Simulation summary

Calculations on interstitial oxygen near the interface between amorphous HfO2 and the underlying amorphous In2O3 (in a-In2O3, 2.9 Å from interface 2, nearest neighbours 1 Hf + 2 In (q = +1) and 4 In (q = -2)) with HISS (remark: one site in one model; the defect moves or rebonds away from this site; not converged with the cell's size; its depth differs with its charge; the same calculation in HSE06 missed its lab check) yield a U_eff (q = -1) of -1.72 eV.